PdGa2S4 (P21/c)
functional: r²SCAN+rVV10
crystallographic density D<sub>x</sub>: 4.25 g/cc
ΔE vs. competing phases: 27 meV/atom
cohesive energy E<sub>c</sub>: 3.95 eV per atom

Na2Sr3V2F12 (C2/m)
functional: r²SCAN+U
crystallographic density D<sub>x</sub>: 3.62 g/cc
ΔE vs. competing phases: 61 meV/atom

cesium hexafluorotantalate (R-3)
functional: r2SCAN
crystallographic density D<sub>x</sub>: 4.88 g/cc
ΔE vs. competing phases: -65 meV/atom
cohesive energy E<sub>c</sub>: 5.25 eV per atom

Ho2LuAlS6 (R3)
functional: r²SCAN+rVV10
crystallographic density D<sub>x</sub>: 5.39 g/cc
ΔE vs. competing phases: 85 meV/atom

LiMo2O4 (P-1)
functional: r²SCAN+rVV10
crystallographic density D<sub>x</sub>: 5.91 g/cc
cohesive energy E<sub>c</sub>: 5.68 eV per atom

ClCoO<sub>3</sub>Sr<sub>2</sub> (P4/nmm)
functional: PBE
crystallographic density D<sub>x</sub>: 4.68 g/cc
ΔE vs. competing phases: 26 meV/atom
cohesive energy E<sub>c</sub>: 4.83 eV per atom
Fermi-level density of states: 0.30 per eV per atom

CuFeLaO<sub>5</sub>Sr (Pmmm)
functional: r²SCAN+U
crystallographic density D<sub>x</sub>: 6.14 g/cc
ΔE vs. competing phases: 42 meV/atom

CaCdNaPt<sub>2</sub> (Pmmn)
functional: r2SCAN
crystallographic density D<sub>x</sub>: 8.65 g/cc
cohesive energy E<sub>c</sub>: 3.75 eV per atom
Fermi-level density of states: 0.28 per eV per atom

K2RuBr6 (P21/c)
functional: r2SCAN
crystallographic density D<sub>x</sub>: 3.91 g/cc
ΔE vs. competing phases: -52 meV/atom
cohesive energy E<sub>c</sub>: 2.92 eV per atom

Gd<sub>4</sub>KN<sub>3</sub>O<sub>2</sub> (P6<sub>3</sub>/mmc)
functional: r2SCAN
crystallographic density D<sub>x</sub>: 7.75 g/cc
ΔE vs. competing phases: 3 meV/atom
cohesive energy E<sub>c</sub>: 5.93 eV per atom

Pb<sub>2</sub>Sb<sub>2</sub>Te<sub>3</sub>Tl<sub>2</sub> (P-3m1), spin-restricted
functional: r²SCAN+rVV10
crystallographic density D<sub>x</sub>: 8.01 g/cc
cohesive energy E<sub>c</sub>: 2.97 eV per atom
Fermi-level density of states: 0.05 per eV per atom

AuCaLi (F-43m)
functional: r2SCAN
crystallographic density D<sub>x</sub>: 5.23 g/cc
cohesive energy E<sub>c</sub>: 2.84 eV per atom
Fermi-level density of states: 0.373 per eV per atom